Computed values

Within r²SCAN, BaCd₂Ge₂ [I4/mmm, tetragonal] is found to have a logarithmic average phonon frequency ω_log in r2SCAN of 7.6 meV, a London magnetic penetration depth of the defect-free crystal from r2SCAN of 74 nm, a ξ_clean (r²SCAN) of 5136 nm and a product λ⟨ω²⟩ of EPC constant and mean square phonon frequency of 47 meV².